## a-InGaZnO$_{4}$ (cooling rate 270 K/ps), O atom (bonded to 1 Ga and 2 Zn; 1.82 Å from the defect) at interstitial H (charge -1; as a hydroxyl; nearest metals Ga at 2.3 Å, Ga at 2.3 Å, Zn at 2.4 Å, Zn at 2.5 Å and In at 3.2 Å)
LAK on r²SCAN geometries results
remark: such values missed their lab check; a learned potential made the glass; metals trap two of the electrons, and in HSE06 such forms are almost never as stable as charge +1; includes a lasting rearrangement of the glass
¹⁷O quadrupolar coupling constant C_Q: 4.73 MHz

## In-Ga-Zn oxide (amorphous, 5:1:3 metal atomic ratio), O atom (bonded to 4 In; 2.54 Å from the defect) at an O vacancy holding one H (charge +1; as H on metal; the missing O was bonded to 3 In and 1 Zn; nearest metals Zn at 1.8 Å, In at 2.2 Å, In at 2.3 Å, In at 2.5 Å and In at 3.6 Å)
DFT-r2SCAN results
remark: such values missed their lab check; a learned potential made the glass
¹⁷O quadrupolar coupling constant C_Q: 2.60 MHz
asymmetry parameter of the nuclear quadrupole interaction: 0.88